Task: estimate the HSE06+D3 result for C8H8N4O2 [#14].
Answer: computed energy band gap 5.62 eV

Q: What does LDA give for HgSb2SeSCl2 [#8] (+2% isotropic strain within the (100) plane) (remark: doubtful: it relaxed to a cell whose proportions differ from the given one's by over 8%)?
A: The strain-induced change in total energy is 2.629 meV atom⁻¹ and the average in-plane stress (tensile positive) is 0.871 GPa.